Task: estimate the rSCAN result for NiAuCo2In2 [P3m1].
Answer: net magnetic moment μ 0.4 Bohr magnetons per atom

Task: estimate the HSE06@PBE result for an atomically thin sheet of SnSe2 (+2.4% biaxial strain in its plane).
Answer: calculated lowest direct bandgap 1.729 eV

Task: estimate the MACE-MPA-0 (machine-learned potential) result for HfCrCN [R3m] (remark: without LO-TO splitting).
Answer: ω_max(Γ) 496 1/cm

Task: estimate the PBEsol result for ordered CdSe0.25Te0.75 [R3m].
Answer: lattice constant a 4.522 Å, c 44.27 Å, mass density 5.791 g/cm^3 and mean nearest-neighbour (NN) spacing 2.744 Å

Task: estimate the PBEsol result for Ge2CO6 [C2] (-0.8% biaxial strain in the (001) plane).
Answer: lattice constant a 7.628 Å, cell length b 4.901 Å, c 5.312 Å, mass density 4.236 g/cm^3, mean nearest-neighbour (NN) spacing 1.548 Å and distance from carbon to the closest atom in its first coordination shell 1.395 Å

Q: What does PBE give for KFeTe2 [C2/c] (remark: doubtful: the gap is so narrow that the bands may be inverted)?
A: The conduction-band effective mass is 1.31 m₀.

Task: estimate the PBEsol result for ordered In0.4Ga0.6P0.2As0.8 [R3m] (at 4 GPa) (remark: doubtful: the gap is so narrow that the bands may be inverted).
Answer: conduction-band effective mass 0.03 m₀

Q: What does MACE-MPA-0 (machine-learned potential) give for NbWV2O8 [P2/m] (+1.5% uniaxial strain along [100])?
A: The E(ε) − E(0) is 0.878 meV/atom and the uniaxial stress (+ tensile, − compressive) is 1.624 GPa.

Q: What does LDA give for ordered Sc0.8Al0.1In0.1N [P2/m] (+1.5% biaxial strain in the (001) plane)?
A: The atomic volume is 11 Å3/atom.

Q: What does CHGNet 0.3.0 (machine-learned potential) give for LaFeNi4 [P-6m2] (+2.4% biaxial strain in the (11-20) plane)?
A: The atomic volume is 15 Å3/atom.

Experimentally, NiO (rock salt, Fm-3m) has a band gap of 3.7 eV.
Task: estimate the PBE result for NiO [I-4m2] (remark: not the ground state).
Answer: calculated electronic band gap 0.0 eV

Q: What does PET-OMAD-S (machine-learned potential) give for Ti2MoRu3 [P4/mmm]?
A: The formation energy is -0.4 eV/atom.